First-principles data

We ran DFT (r2SCAN) on a selenium–nitrogen defect pair (Se_{Si}–N_{Si}) in diamond cubic silicon (net spin 0 μB at charge +1 and 1 μB at charge 0) (remark: depends on the cell's size; this method missed its lab check) and found that its ε(+/0) − Ev is 0.71 eV and its Ec − ε(+/0) is 0.06 eV.
We ran r²SCAN+rVV10 on Zn_3 on Mo(110)-(2×1)-O (0.5 ML, threefold hollow sites) (lowest form found, unreacted with the surface) (remark: this method missed its lab check) and found that its binding energy per atom relative to isolated adatoms (positive = bound) is 0.28 eV, its E_(N−1) + E1 − EN (adsorbed clusters and isolated adatom) is 0.43 eV, its formation energy per atom with respect to bulk metal is 0.32 eV and its mean adsorption energy per atom relative to free atoms (positive = exothermic) is 1.36 eV.
When an O atom (bonded to 1 In and 2 Ga at 1.83 to 2.25 Å) in amorphous In-Ga oxide (In:Ga = 1:5) (defect-free, quenched sample 6) is calculated with r²SCAN with semicore states (remark: such values missed their lab check; a learned potential made the glass), the C_Q(¹⁷O) is -5.03 MHz.
We ran rev-vdW-DF2//PBE0-D3(BJ) on the gas-phase reaction CH2CCHNH2 → CHCCHNH + H2 (remark: not checked against measurements) and found that its reaction enthalpy at 298 K is 124.5 kJ/mol.
When an O atom (bonded to 4 Zn; 2.92 Å from the defect) at interstitial H (charge -1; as H on metal; nearest metals Zn at 1.6 Å, In at 2.2 Å, Zn at 2.4 Å, In at 3.1 Å and Zn at 3.1 Å) in a-InZnO (In:Zn = 1:2) is calculated with DFT (r2SCAN) (remark: not checked against measurements; a learned potential made the glass; usually not the lowest form at this charge; without the cell's charged background, about 0.2 eV higher per unit of positive charge; with the core hole its sign may differ), the initial-state ΔBE(O 1s) vs. the O mean in the defect-free film is 0.53 eV and the O 1s binding energy shift in the initial-state approximation, relative to the same atom without the defect is 0.05 eV.
We ran HISS on Si-site P complexed with H in the vicinity of the Si(001)–Si4O5N2 interface (3.5 Å into the Si from interface 1) (remark: one site in one model; a metastable level in HSE06; its depth differs with its charge; the same calculation in HSE06 missed its lab check) and found that its +2/+1 CTL with respect to the VBM of Si is 0.91 eV and its +1/0 CTL with respect to the VBM of Si is 0.17 eV.
When the Σ43 (335)[1-10] symmetric tilt grain boundary in fcc Cu (pulled along its normal at 0 K with the lateral lattice held, 44-site bicrystal 2.5 Å across at its narrowest with boundaries 12 Å apart, 450 eV cutoff, strain counted from the clean bicrystal's length) is calculated with DFT (r2SCAN) (remark: the cell's two boundaries interact), the bond length of the Cu–Cu neighbors most stretched under load at 0% applied strain is 2.55 Å and the distance from the center of the largest void to the nearest nucleus at 0% strain is 1.9 Å.
We ran ωB97M-V//ωB97X-D3(BJ) on the gas-phase dissociation BH(NMe2)2⁺ → BH(NMe2) + NMe2⁺ (rearranged) (remark: not checked against measurements) and found that its 0 K dissociation energy is 2.90 eV.
When the reaction Ti-O + NH3 → Ti-NH2 + H-O of one molecule with one Ti-O bond in TiSi2O6 (amorphous) (at one 2.18 Å bond picked for a low product, with the attacked Ti bonded to 6 O, and the leaving O to 3 Ti at angles of 92° and 98° to the bond) is calculated with PBE0-D3(BJ) on r²SCAN+rVV10 geometries (remark: the same calculation in r2SCAN+rVV10 missed its lab check on reaction energies; a learned potential made the glass; other bonds change too; the search is unsure in glasses with a metal), the energy of the product minus that of the free molecule plus the empty glass is -1.09 eV.
When the reactant complex of the gas-phase abstraction Al(CH3CH(CH3)O)(CH3)2 + Br → Al(CH3C(CH3)O)(CH3)2 + HBr (doublet) is calculated with PBE0-D3(BJ)//ωB97X-D3(BJ) (remark: not checked against measurements), the enthalpy change from the free reactants at 298 K is -135.0 kJ/mol.
We ran r²SCAN+rVV10 on O3 on clean Re(0001) (coverage 0.95 per nm², intact) (remark: at best metastable, as a reacted form is lower in r2SCAN+rVV10) and found that its shortest bond from adsorbate O to surface Re is 1.92 Å and its largest change in O-O bond length on adsorption is 0.172 Å.
We ran DFT (r2SCAN) on ferroelectric orthorhombic HfO2 (space group Pca21) with 1.56% of the anion sites occupied by N and 1.56% by H (stress-free, Hf32O62NH cell) (remark: not checked against measurements) and found that its polycrystalline bulk modulus in the Hill approximation is 224 GPa and its Hill shear modulus, GH is 117 GPa.
We ran hybrid DFT (HSE06) on Al on Hf's site next to Ba on Hf's site in monoclinic HfO2 (P21/c) (in its lowest form at each charge) (remark: not checked against measurements) and found that its formation enthalpy change ΔHf of the defect (q = -3, EF = E_VBM) at -1.5% hydrostatic volumetric strain is 322 meV, its formation enthalpy change ΔHf of the defect (q = -3, EF = E_VBM) at +1.5% hydrostatic volumetric strain is -282 meV, its change in defect formation energy at -2% biaxial strain in the (001) plane for charge state -3, with the Fermi level at the VBM is 645 meV, its change in defect formation energy at +2% biaxial strain in the (001) plane for charge state -3, with the Fermi level at the VBM is -587 meV, its strain-induced shift in formation energy for charge state q = -3 with EF at the valence band maximum, uniaxial stress along [100], ε = -1% is 212 meV and its strain-induced shift in formation energy for charge state q = -3 with EF at the valence band maximum, uniaxial stress along [100], ε = +1% is -218 meV.
When a Ta atom (in C8H24N4Ta; bonded to 4 N, and to 3 O of the surface) of the adsorbed product of the step Ta(NMe2)5 → Ta(NMe2)4* + NMe2* on bare anatase TiO2(101) (coverage 0.86 per nm²) is calculated with PBEsol ΔSCF on r²SCAN+rVV10 geometries (remark: its lab check passed, but had no case like this; its calibration, in a metal, may not carry over; the product may have lower forms; less sure for a transition metal in a compound), the Ta 4f7/2 BE (vs. E_vac of the adsorbate-free surface, one-point calibration to experiment) is 31.01 eV.
When a vacancy–tin defect pair (V_{As}–Sn_{Ga}) in zinc-blende gallium arsenide (charge 0, atom: As with 3 Ga at 2.43 to 2.45 Å and 1 Sn at 2.68 Å, 2.7 Å from the defect) is calculated with DFT (r2SCAN) (remark: the vacancy's electrons may be shared out unevenly), the QTAIM atomic charge of As in the ground state is -0.70 e and the change in As Bader charge relative to the perfect crystal is -0.03 e.
We ran r²SCAN ΔSCF on an In atom (neighbours O at 2.06, 2.19, 2.24 and 2.32 Å; H at 1.73 Å; nearest metal Zn at 2.94 Å; 1.73 Å from the defect) at an O vacancy with one H 4.3 Å away (charge +1; as H on metal; the missing O was bonded to 3 Ga and 1 Zn; the metals nearest to the vacant site are Ga at 2.1 Å, Zn at 2.2 Å, Ga at 2.4 Å, Ga at 2.5 Å and Ga at 3.1 Å) in a-InGaZnO4 (low density, 5.53 g/cc) (remark: not checked against measurements; a learned potential made the glass; the structure isn't a minimum in HSE06; without the cell's charged background, about 0.2 eV higher per unit of positive charge) and found that its In 3d core-level shift (CLS) from the mean In binding energy in the pristine film is 0.22 eV.
We ran rev-vdW-DF2 on the reaction CH3CH2I* → C2H5* + I* on Ir(111) precovered with 1.9 (MeCp) per nm² (1.61 nm² cell) (remark: further bonds break past the saddle) and found that its C-I bond length in the transition state (breaking bond) is 2.84 Å, its transition-state imaginary-mode wavenumber with immobile slab atoms, sign dropped is 155 cm⁻¹, its Q_ads^TS (Bader, net) is 0.05 e and its ZPE difference between transition state and initial state is -0.15 eV.
When the ligand transfer O* + PF5 → O-PF4* + F*, which hands F to a top Zn atom (originally bonded to 3 O) on unmodified (10-10) surface of B4-type (wurtzite) ZnO (1.34 nm² cell) is calculated with r²SCAN+rVV10, the zero-point correction to the activation barrier from the adsorbed state is -0.03 eV, the ZPVE correction to the saddle-point energy relative to isolated reactants is 0.00 eV, the ZPE correction to E_ads before reaction is 0.03 eV and the ZPVE correction to ΔE_rxn (product relative to separated reactants) is 0.00 eV.
We ran r²SCAN+rVV10 on the reaction S-S + NH3 → S-NH2 + H-S of one molecule with one S-S bond in GeS2 (amorphous) (at one 2.06 Å bond picked as typical, with the attacked S bonded to 2 S, and the leaving S to 1 S and 1 Ge at an angle of 96° to the bond, in the product) (remark: a learned potential made the glass) and found that its S···S separation between the attacked centre and the departing atom is 3.12 Å, its S···N separation of the attacked centre and the guest molecule's N is 1.73 Å, its distance between the N of the molecule and the transferred H is 4.31 Å and its distance of the transferred hydrogen atom from the leaving sulfur atom is 1.35 Å.
When a bilayer of MoSSe (Se-Mo-S from the bottom) on MoSSe (S-Mo-Se from the bottom) sliding from AbA BcB to AbA CaC stacking (under a vertical pressure of 2 GPa, sites lettered from the bottom, anions in capitals) is calculated with rev-vdW-DF2 (remark: not checked against measurements; sensitive to the choice of valence shells), the E_barrier for interlayer sliding is 27.54 meV per unit cell, the areal sliding energy barrier is 3.052 meV/Å² and the critical shear stress for interlayer sliding is 826 MPa.
We ran optB86b-vdW on r²SCAN geometries on cadmium diffusion via vacancies in zirconium disilicide (ZrSi2) (Cmcm) (on Si's site, paired with a vacancy of Si, axes c < a < b, rich limits set by the pure elements or spontaneous vacancies, ignoring other compounds) (remark: the same calculation in r2SCAN missed its lab check; diffusion in real samples may be far faster) and found that its Ea for diffusion, equilibrium cv, Zr-rich is 1.22 eV and its Ea for diffusion, equilibrium cv, Si-rich is 2.22 eV.
We ran DFT (r2SCAN) on Al on Si's site next to As on Si's site in alpha-quartz SiO2 (P3221) (net spin 0 μB at charge 0 and 1 μB at charge -1) (remark: one charge is never the lowest (negative U); this method missed its lab check) and found that its ε(0/-) − Ev is 4.57 eV and its Ec − ε(0/-) is 2.04 eV.
We ran LAK ΔSCF on r²SCAN geometries on a metal with a share of the trapped electrons at an O vacancy (charge 0) in a-InGaO (In:Ga = 2:1) (remark: not checked against measurements; a learned potential made the glass; some sites may ionize in a larger cell; some sites aren't minima in HSE06; some sites include a lasting rearrangement of the glass) and found that its mean In 3d core-level binding-energy shift over the 19 sites bonded to 5 O (relative to the In mean in the defect-free film) is -0.34 eV.
We ran DFT (r2SCAN) on one impact of a neutral 35 eV Ar atom on rearranged form of amorphous Si3N4 with F and NH (incident along the normal, aimed at a point 0.1 Å from the highest Si atom, on a line that passes 0.69 Å from F 0.6 Å above the top and 0.10 Å from Si 0.8 Å below the top, slab at 0 K, at the moment of the greatest force on the projectile) (remark: not checked against measurements; one trajectory, not a mean; a learned potential made the glass) and found that its E_pot relative to the resting slab plus the isolated projectile is 10.57 eV.